{"compound": "Ag2CeTe4Tl2", "space_group": "C2/m, #12", "method": "r²SCAN+rVV10", "shear modulus G [GPa]": 15.5, "Young's modulus E [GPa]": 40.4, "Poisson's ratio σ": 0.31, "calculated density [g/cc]": 7.77, "bulk modulus B [GPa]": 34.7, "universal anisotropy index A^U": 0.85}
{"compound": "LiRbS3Ti", "space_group": "C2/c, #15", "method": "DFT-r2SCAN", "effective mass of electrons at an angle of 20° to [101] [m_0]": 0.55, "effective mass of electrons at an angle of 18° to [10−1] [m_0]": 1.1, "electron effective mass along [010] [m_0]": 38}